First-principles data

PBEsol predicts that Mg diffusion along the Σ5(210)[001] symmetric tilt GB in bcc Mo (remark: the same calculation in r2SCAN missed its lab check) has an Em(Mg_i) along [001], interstitial or interstitialcy of 0.81 eV.
RPBE predicts that Mg diffusion within the Σ5 symmetric tilt grain boundary with (310) boundary plane and [001] tilt axis in fcc Rh (remark: the same calculation in r2SCAN missed its lab check; may depend on the cell's width) has an Em(Mg_i) along [001], interstitial or interstitialcy of 0.86 eV.